DFT results

Q: What does r²SCAN on HSE06 geometries give for Be on Si's site next to S on C's site in 4H-SiC (P63mc) (4H polytype, charge +1, spin 1/2, on the hexagonal site of Si and the quasi-cubic site of C, about C1 symmetry, nucleus: C with 4 Si at 1.88 to 1.89 Å, 2.98 Å from the atom with the most spin) (remark: in a test radical the isotropic part was over 25% off the all-electron value)?
A: The carbon-13 contact hyperfine coupling is 10.6 MHz and the anisotropic ¹³C HFC A_aniso (A∥ = A_iso + 2A_aniso) is 5.67 MHz.

Q: What does r²SCAN on HSE06 geometries give for the complex formed by substitutional B and substitutional N in diamond (C) (charge -1, spin 1/2, about Cs symmetry, nucleus: C with 4 C at 1.53 to 1.55 Å, 2.36 Å from the atom with the most spin, mean of 2 alike) (remark: in a test radical the isotropic part was over 25% off the all-electron value)?
A: The carbon-13 contact hyperfine coupling is 39.2 MHz and the anisotropic ¹³C HFC A_aniso (A∥ = A_iso + 2A_aniso) is 2.64 MHz.